compound	space group	theory	result
MnIrGe	#189	r2SCAN	DOS at E$_{F}$ with SOC 0.27 per eV per atom
Rh$_{4}$PtGa$_{5}$	#123	r2SCAN	DOS at E$_{F}$ with SOC 0.34 per eV per atom
Ni2InSn	Pmm2	r2SCAN	DOS at E$_{F}$ with SOC 0.52 per eV per atom
Hf4Ag3Au	P4mm	r2SCAN	DOS at E$_{F}$ with SOC 0.48 per eV per atom
delta-PtBi$_{2}$	-	r2SCAN+rVV10	DOS at E$_{F}$ with SOC 0.42 per eV per atom
LaAu$_{4}$Zn$_{9}$	#140	r2SCAN	DOS at E$_{F}$ with SOC 0.34 per eV per atom
Zr$_{7}$Ir$_{3}$	#186	r2SCAN	DOS at E$_{F}$ with SOC 0.83 per eV per atom; cohesive energy including spin-orbit coupling 6.49 eV/atom
MgIrGe$_{2}$	#63	r2SCAN	DOS at E$_{F}$ with SOC 0.26 per eV per atom